When Na4CuPdF8 in P-1, No. 2 (+2.4% (001) biaxial strain) is calculated with PBEsol, the largest on-site spin moment is 0.692 μ_B, the E_strain is 2.565 meV/atom and the mean in-plane stress σ∥ (positive = tensile) is 1.240 GPa. We ran MACE-MPA-0 (machine-learned potential) on Co4TaZrSi4 in C2/m and found that its formation energy per atom is -0.7 eV/atom. We ran r2SCAN+rVV10 on Ca2TiSnO6 in P4/mmm (on the lattice of Pb2TiSnO6) and found that its calculated direct band gap is 2.731 eV. We ran r2SCAN on Sc3TiO6 in P-62m, No. 189 and found that its net magnetic moment μ is 0.1 μ_B/atom.